triclinic C₁₆H₁₆ClN₃O₄ (P1̄, no. 2) | r²SCAN+rVV10 | calculated electronic band gap: 3.5 eV
triclinic Ca₂MnV₂O₈·2H₂O (P1̄, no. 2) | r²SCAN+U | effective density of states at the valence band edge at 300 K: 1.4e+20 cm^-3 | energy separation to the next valence band of the same spin: 0.52 eV | energy distance to the opposite-spin VBM: 1.63 eV
monoclinic MnH₂Cl₂ (C2/m, no. 12) | r²SCAN+U+rVV10 shifted to the HSE06 gap | refractive index (589 nm, 7° from c): 1.64 | real part of the refractive index for E ∥ b at 589 nm: 1.68 | RI at 589 nm (almost normal to the bc plane): 1.71
monoclinic Ag₂Pb₃Br₈ (C2/m, no. 12) | r²SCAN+rVV10 shifted to the HSE06 gap | index of refraction for 589 nm light polarized perpendicular to the bc-plane: 2.21 | real part of the refractive index for E ∥ b at 589 nm: 2.29 | refractive index n in the crystallographic c direction at λ = 589 nm: 2.29